a single Mo adatom on graphene; r2SCAN+rVV10 (remark: functionals disagree on its spin); nearest C neighbor distance at the minimum-energy binding site: 2.53 Å; perpendicular height over the clean surface's highest atom, in the most favorable site: 2.59 Å; Bader charge at the most stable site: 0.24 e; absolute Hirshfeld spin moment of the adatom at its most stable site: 5.38 μB
single Ti adatom on clean TiC(100); r2SCAN+rVV10; shortest distance to an C atom at the transition state of the lowest-barrier hop: 1.87 Å; adatom z coordinate at the saddle point of the easiest hop, with the clean surface's topmost atom at z = 0: 1.88 Å; q_Bader at the saddle point of the easiest hop: 0.86 e; absolute value of the Hirshfeld-projected spin moment on the adatom, easiest-hop TS: 1.63 μB